Calculated properties

Within r2SCAN+rVV10, the reaction Si-Si + NH3 → Si-NH2 + H-Si of one molecule with one Si-Si bond in a-SiO_x with x = 1.5 (simulation cell: Si44O66) (for cleavage of one 2.42 Å bond chosen for its low TS energy, with attack on Si bound to 2 O and 2 Si, the leaving-group Si joined to 2 O and 2 Si at 102°, 111° and 117° to the cleaved bond) (remark: this method missed its lab check on reaction energies; the glass is a bond-switching model) is found to have a reaction energy (from the free gas and the empty glass, negative if favourable) of -1.26 eV.
Within r2SCAN + Landauer transport, the fcc Cu(111) / 7 atomic planes of N-terminated rock-salt TaN(111) / fcc Cu(111) junction (listed from the bottom up, matched at 13:9:13 surface cells, strained by up to 1.5%, each crystal's close-packed rows turned from the last one's by 14° then 14°, the two leads aligned) (remark: this method missed its lab check on sharp joins of pure metals; an idealized interface; a layer is distorted or partly rebuilt) is found to have a specific resistance of 4.84 fΩ m², a mean electron reflection probability of 84.3 % and a Landauer conductance per area of 0.1744 ×10¹⁵ S/m².
Within CCSD(T)//ωB97X-D3(BJ), the gas-phase dissociation GaCl(OMe) → GaCl + OCH3 (remark: not checked against measurements) is found to have a bond dissociation energy at 0 K of 1.51 eV.
the gas-phase dissociative electron attachment e⁻ + Hf(CH2SiMe3)Cl3 → HfCl3⁻ + CH2SiMe3 was studied in PBE0-D3(BJ)//ωB97X-D3(BJ) (remark: not checked against measurements), where its thermochemical threshold energy at 0 K equals 2.30 eV.
The In_Si-Fe_i complex in Si-I (charge +1, spin 2, about Cs symmetry, nucleus: Fe with 9 Si at 2.41 to 2.85 Å and 1 In at 2.77 Å, part of the defect and with the most spin) was studied in r2SCAN on HSE06 geometries, where its net spin on the atom (in its Voronoi cell) equals 2.697 electrons.
Within ωB97M-V//ωB97X-D3(BJ), gaseous MoCl4(PMe3) (name: tetrachloro(trimethylphosphine)molybdenum) is found to have a change in the cation's energy on relaxing from the neutral's geometry of -0.23 eV and a change in the anion's energy on relaxing from the neutral's geometry of -0.88 eV.
Within r2SCAN+rVV10, pyrrole adsorbed on amorphous Si3N4 with 4.3 NH2 and 4.3 NH per nm² (molecularly adsorbed at 0.86 per nm²) (remark: one small patch, and a learned potential made the glass; the surface is metastable, as it has a lower form) is found to have a net Bader charge on the adsorbate of -0.01 e and a vacuum level shift on adsorption of 0.56 eV.
Within r2SCAN-D4//ωB97X-D3(BJ), the dipolar dissociation (DD) channel e⁻ + AlFCl → F⁻ + [AlCl]⁺ + e⁻ (gas phase) (remark: not checked against measurements) is found to have a thermochemical threshold energy at 0 K of 10.59 eV.
Within HSE06 ΔSCF on r2SCAN+rVV10 geometries, an F atom (bonded to Xe, and to Si of the surface) of intact adsorbed XeF2 on dehydrated amorphous SiO2 with strained, exposed Si sites and 1.4 free OH/nm² (θ = 0.69 nm⁻²) (remark: not checked against measurements; one small patch, and a learned potential made the glass; the surface is metastable, as it has a lower form; at best metastable, as a reacted form is lower; less sure, as electrons probably drifted into a level that the hole pulls down) is found to have a core-level F 1s binding-energy shift (relative to F bonded to Xe in gaseous XeF2) of 1.58 eV.
Ru_Al in wurtzite AlN (space group P63mc) (μ_tot(q = -1) = 2 μB, μ_tot(q = -2) = 3 μB) was studied in r2SCAN + one-dimensional multiphonon theory with HSE06 coupling (remark: the spin is unsure; a lower electronic state was found; the carrier changes its orbital on the way; other routes probably dominate; such values missed their lab check badly, and real capture can be far faster), where its direct multiphonon capture cross-section at 300 K (electron capture at charge -1) equals 9.8e-21 cm².
Within B3LYP-D4/C-PCM with no outer waters, Mo(NO3)(H2O)5²⁺ (aq) (octahedral, quartet, ligand bound by 1 O; ligand, in any protonation state: nitrate) is found to have a bond length from Mo to the ligand's O of 2.098 Å, a shortest bond length from Mo to water of 2.126 Å and a longest bond length from Mo to water of 2.142 Å.
The reaction Ru(tmm)(CO)3 → Ru(tmm)(CO)3* (between the inhibitors; Ru(tmm)(CO)3 = tricarbonyl(trimethylenemethane)ruthenium) at a full inhibitor layer of butanal (bound by butanal → C4H7O* + ½ H2; 4.0 per nm²), less one molecule per cell, on bare W(110) (1.48 nm² cell, gas at 10 Pa) was studied in transition-state theory on rev-vdW-DF2//r2SCAN+rVV10 (remark: not checked against measurements; from a constrained structure, not a true saddle; the inhibitors move aside, over an unknown barrier; the top may be a constrained point on the way into the layer; with estimated vibrations), where its log10 of the net rate per site in s⁻¹, ignoring competing reactions (150 °C) equals -7.9, its log10 of the net rate per site in s⁻¹, ignoring competing reactions (250 °C) equals -7.1 and its log10 of the net rate per site in s⁻¹, ignoring competing reactions (350 °C) equals -6.4.
Within RPBE ΔSCF on r2SCAN+rVV10 geometries, an O atom (bonded to H and C) of intact adsorbed HCOOH on uncovered (0001) face of ruthenium (θ = 0.99 nm⁻²) (remark: at best metastable, as a reacted form is lower) is found to have a core-level O 1s binding energy (from the Fermi level, calibrated to one measured line) of 533.16 eV.
the aqueous oxidation of the Si-H bond of Si(SiH3)(NH2)(OH)-H (a cluster model of silicon with nitrogen) by HO2⁻ (microsolvated by 3 additional H2O, c(etchant) = 1 mol/L, oxidation in multiple steps) was studied in ωB97M-V/C-PCM//B3LYP-D4 (remark: this method missed its lab check; probably too high, as this functional overestimates saddles with a long O-O bond), where its Gibbs energy of the second transition state relative to the separated reactants (H-O forms, Si-H breaks, O-O breaks and H transfer, 25 °C) equals 43.3 kJ/mol.
the fragmentation [SiS]⁺ → [Si]⁺ + S (gas phase) was studied in ωB97M-V//ωB97X-D3(BJ) (remark: not checked against measurements), where its dissociation energy at 0 K equals 4.09 eV.
Within DD-RSH-CAM, Cl_i in Al7GaN8 (space group Cm) (alloy with ordered site occupancies) (remark: a lower state may be missing; this method missed its lab check) is found to have a transition level above valence band (+1/-1) of 3.77 eV and a transition level below conduction band (+1/-1) of 2.22 eV.
the gas-phase addition reaction of CrO2Cl2 with NH3 giving CrO(NH2)(OH)Cl2 was studied in transition-state theory with Eckart tunneling on ωB97M-V//ωB97X-D3(BJ) (remark: not checked against measurements; may be far slower at low pressure), where its log10 of the rate constant in cm³ molecule⁻¹ s⁻¹ (100 °C, high-pressure limit) equals -33.9, its log10 of the rate constant in cm³ molecule⁻¹ s⁻¹ (200 °C, high-pressure limit) equals -29.7, its log10 of the rate constant in cm³ molecule⁻¹ s⁻¹ (300 °C, high-pressure limit) equals -26.8 and its log10 of the rate constant in cm³ molecule⁻¹ s⁻¹ (400 °C, high-pressure limit) equals -24.8.
Within r2SCAN ΔSCF on r2SCAN+rVV10 geometries, an O atom (bonded to O and 2 Mg of the surface) of adsorbed atomic O on bare, unpassivated (100) MgO (θ = 0.71 nm⁻²) (remark: less sure, as electrons probably drifted into a level that the hole pulls down) is found to have a core-level O 1s binding energy (from the vacuum level of the adsorbate-free surface, calibrated to one measured line) of 535.54 eV, a core-level O 1s binding-energy shift (relative to the substrate's own line) of 1.67 eV and a final-state (screening) part of the O 1s shift (relative to the substrate's own line) of -0.02 eV.
An O atom (bonded to 1 In and 2 Zn; 3.14 Å from the defect) at an O vacancy (charge 0; the missing O was bonded to 1 In and 3 Zn; nearest metals In at 1.7 Å, Zn at 1.7 Å, Zn at 1.7 Å, Zn at 2.6 Å and Zn at 3.3 Å) in amorphous In-Zn oxide (In:Zn = 1:1) was studied in r²SCAN (remark: such values missed their lab check; a learned potential made the glass), where its quadrupole coupling C_Q of ¹⁷O equals 4.40 MHz and its field-gradient asymmetry η equals 0.38.
one added water molecule (whole or as two hydroxyls) in amorphous In-Zn oxide (In:Zn = 1:2) (at a site beside a void where it rests at charge 0 as two hydroxyls, with O bonded to Zn at 1.99 Å, Zn at 2.14 Å, In at 2.27 Å, and O bonded to Zn at 2.09 Å, In at 2.17 Å) was studied in DD-PBE0 (remark: a learned potential made the glass; not checked against measurements, and a related check on crystals missed; one site in one model; includes a lasting rearrangement of the glass), where its energy as two hydroxyls less that as the whole molecule equals -1.15 eV.
substitutional aluminum on the zirconium site in an orthorhombic Hf0.5Zr0.5O2 capacitor with TiN(111) top and bottom electrodes (interface 1, 2.8 Å from the electrode's outermost plane, site with 6 O neighbours, 6.3×10¹³ per cm²) was studied in r²SCAN (remark: one site in one model), where its number of Bader electrons that the electrode gains from the defect equals -0.34, its length of the Al atom's shortest bond, to O equals 1.83 Å and its Bader charge of the Al atom equals 1.58 e.
An O atom (neighbours In at 2.09 Å (which has 6 O), In at 2.14 Å (5 O), In at 2.17 Å (6 O), In at 2.20 Å (5 O); 3.01 Å from the defect) at an O vacancy (charge 0; the missing O was bonded to 4 In; nearest metals In at 1.6 Å, In at 1.8 Å, In at 2.2 Å, In at 2.5 Å and In at 3.6 Å) in amorphous In2O3 (1 eV broadening, energy scale calibrated to ZnO's measured peak) was studied in r2SCAN with a full core hole (remark: not checked against measurements; a learned potential made the glass), where its peak cross-section of the O K-edge absorption (1st of 3 peaks) equals 0.79 Mb, its peak cross-section of the O K-edge absorption (2nd of 3 peaks) equals 0.94 Mb and its peak cross-section of the O K-edge absorption (3rd of 3 peaks) equals 0.33 Mb.
H_i in molybdenite (MoS2) (space group P63/mmc) (2H polytype, at the measured lattice, charge -1, Cs symmetry, local vibrational mode: the 2nd highest of 3, a bend or wag of H across its bond to S) was studied in r²SCAN, where its share of the mode's kinetic energy (on the defect's H) equals 0.97, its share of the mode's kinetic energy (on an S 1.43 Å from the defect's H) equals 0.02 and its angle of the motion from the c axis (for the defect's H) equals 38 degrees.
Within PBEsol ΔSCF on r2SCAN+rVV10 geometries, a C atom (bonded to 3 H and C) of intact adsorbed Pt(MeCp)Me3 on bare, unpassivated (100) TiN (θ = 0.86 nm⁻²) (remark: its lab check passed, but had no case like this; partly dissociated, with a bond stretched by over 18%) is found to have a core-level C 1s binding energy (from the Fermi level, calibrated to one measured line) of 285.62 eV.
Within r2SCAN+rVV10, the polar Pca2₁ phase of HfO2 with 3.12 cat.% Sr and compensating vacancies on 1.56% of O sites (zero stress, one Hf31SrO63 special quasirandom structure (SQS)) (remark: not checked against measurements) is found to have a calculated band gap (counting any defect levels) of 4.16 eV.
bond cleavage in gaseous Ge(O)H⁻ yielding GeO⁻ and a neutral H atom was studied in ωB97M-V//ωB97X-D3(BJ) (remark: not checked against measurements), where its dissociation energy at 0 K equals 2.59 eV.
V_C in 3C-CSi (space group F-43m) (energetically preferred configuration in each charge state) was studied in r²SCAN (remark: not checked against measurements), where its relaxation volume (charge +2, Fermi level at the valence band top) equals -0.1 Å³, its relaxation volume (charge +2, Fermi level at the conduction band bottom) equals -1.0 Å³, its slope of the formation energy with tensile biaxial strain in the (001) plane (charge +2, Fermi level at the valence band top) equals 1 meV/% and its slope of the formation energy with tensile strain under uniaxial stress along [110] (charge +2, Fermi level at the valence band top) equals 1 meV/%.
The etch step *ReO3 + *F → ReO3F(g) (the Re is an adatom, and takes F from the terrace) on Re(0001) with a terrace F density of 8.6 per nm² (1.05 nm² slab cell) was studied in rev-vdW-DF2//r2SCAN+rVV10 (remark: not checked against measurements; other bonds change too), where its reaction energy (to the separated products) equals 2.39 eV, its reaction energy (to the adsorbed products, before desorption) equals -0.25 eV, its desorption energy of the gaseous product equals 2.64 eV and its desorption energy of the gaseous product (from its lowest adsorbed form found) equals 2.23 eV.
Within HSE06 + Boltzmann transport with a constant mean free path, Al2La5Ru3 (space group I213) (after r2SCAN structural relaxation) (remark: the same calculation in r2SCAN missed its lab check) is found to have an apparent carrier density from the size of the mean Hall coefficient at 295 K of 1.68 ×10²² cm⁻³ and a Hall mobility at 295 K per nm of mean free path of 1.10 cm²/(V s).
the β-Sn (501)[010] symmetric tilt grain boundary was studied in RPBE (remark: not checked against measurements; a lower structure may exist; may depend on the cell's size), where its work of separation equals 0.46 J/m².
Within PBE0-D3(BJ)//ωB97X-D3(BJ), the gas-phase oxidative addition Ir(C2H4)Cp + HCl → IrH(C2H4)CpCl (remark: the same calculation in ωB97M-V missed its lab check on transition metals' reaction enthalpies) is found to have a reaction enthalpy at 298 K of -187.5 kJ/mol.
An O atom (bonded to 1 In, 1 Ga and 1 Zn; 3.97 Å from the defect) at an O vacancy holding one H (charge +1; as H on metal; the missing O was bonded to 2 In, 1 Ga and 1 Zn; nearest metals In at 2.0 Å, Zn at 2.1 Å, Ga at 2.2 Å, In at 2.8 Å and Zn at 3.2 Å) in InGaZnO4 in the amorphous state was studied in r²SCAN (remark: not checked against measurements; a learned potential made the glass; without the cell's charged background, about 0.2 eV higher per unit of positive charge; with the core hole its sign may differ), where its initial-state O 1s binding-energy shift (relative to its element's mean in the defect-free film) equals -0.58 eV and its initial-state O 1s binding-energy shift (relative to the same atom without the defect) equals 0.00 eV.